DFT results

Calculations on a surface Cu atom (bonded to 9 Cu, and to In of the adsorbate; level with the adsorbate-free surface's top heavy atom; one of 2 alike) beside reacted InI3 (split into In (on Cu) and 3 × I (on Cu)) on bare Cu(111) (coverage 1.14 per nm²) with r2SCAN+rVV10 (remark: other products may be lower) yield a lower end of the Cu–Cu bond-length range of 2.48 Å, a length of the longest copper–copper bond of 2.55 Å and a surface–adsorbate Cu–In bond length of 2.78 Å.